r²SCAN predicts that amorphous Si72Na12Mg8P8 oxide (remark: a learned potential made the glass) has a static k value of 4.73.

r²SCAN with HSE06's shift gives amorphous Si71B29 oxynitride with 25% N (remark: a learned potential made the glass) a calculated Tauc band gap of 5.71 eV and a n at 633 nm of 1.570.

r²SCAN gives amorphous Co65Nb20Hf10Si5 alloy (remark: a learned potential made the glass) a mass density (ρ) of 9.595 g/cm³, an average CN of 12.4, a bond length (mean) of 2.658 Å and an energy of formation ΔEf of -0.0484 eV atom⁻¹.

r²SCAN with HSE06's shift predicts that a-Ge32Sb29Te29Se10 (remark: a learned potential made the glass; this method failed a lab check: Tauc gap, between like materials) has a calculated Tauc band gap of 0.339 eV.

r²SCAN+rVV10 predicts that amorphous Ta50Ti27Hf23 oxide (remark: a learned potential made the glass) has a mass density (ρ) of 7.240 g/cm³, a modulus of elasticity of 105 GPa, an avg. CN of cations of 5.90, a bond length (mean) of 2.003 Å and an energy of formation ΔEf of -3.24 eV atom⁻¹.

r²SCAN predicts that a-(SiO2)0.585(K2O)0.17(MgO)0.246 (remark: a learned potential made the glass) has a static k value of 6.31.

r²SCAN+rVV10 predicts that a-AlO0.644N0.571 (remark: a learned potential made the glass) has a mass density (ρ) of 3.112 g/cm³, a modulus of elasticity of 200 GPa, an avg. CN of cations of 4.25, a bond length (mean) of 1.851 Å and an energy of formation ΔEf of -2.28 eV atom⁻¹.

r²SCAN predicts that amorphous Si86Mg14 oxide (remark: a learned potential made the glass) has a static k value of 4.46.

r²SCAN+rVV10 gives a-Si0.81Al0.19O0.799N0.737 (remark: a learned potential made the glass) a mass density (ρ) of 2.875 g/cm³, a modulus of elasticity of 171 GPa, an avg. CN of cations of 4.04, a bond length (mean) of 1.720 Å and an energy of formation ΔEf of -2.00 eV atom⁻¹.

r²SCAN gives a-(In2O3)0.695(SiO2)0.305 (remark: a learned potential made the glass) a static k value of 14.3.

r²SCAN+rVV10 gives a-(Ta2O5)0.333(ZrO2)0.493(WO3)0.173 (remark: a learned potential made the glass) a mass density (ρ) of 6.766 g/cm³, a modulus of elasticity of 101 GPa, an avg. CN of cations of 5.85, a bond length (mean) of 2.018 Å and an energy of formation ΔEf of -3.10 eV atom⁻¹.

r²SCAN gives a-(HfO2)0.444(SiO2)0.321(Nb2O5)0.142(Y2O3)0.093 (remark: a learned potential made the glass) a static k value of 14.8.

r²SCAN with HSE06's shift predicts that a-(ZnO)0.506(In2O3)0.235(SnO2)0.259 (remark: a learned potential made the glass) has a n at 633 nm of 2.119.

r²SCAN with HSE06's shift predicts that amorphous Al64Nb19Ti17 oxide (remark: a learned potential made the glass) has a calculated Tauc band gap of 4.23 eV and a n at 633 nm of 1.974.

r²SCAN predicts that a-(In2O3)0.527(SiO2)0.244(WO3)0.137(MgO)0.092 (remark: a learned potential made the glass) has a static k value of 14.0.

r²SCAN+rVV10 gives a-Si47Te53 (remark: a learned potential made the glass) a mass density (ρ) of 4.151 g/cm³, a modulus of elasticity of 27.6 GPa, an average CN of 2.94, a bond length (mean) of 2.490 Å and an energy of formation ΔEf of 0.0467 eV atom⁻¹.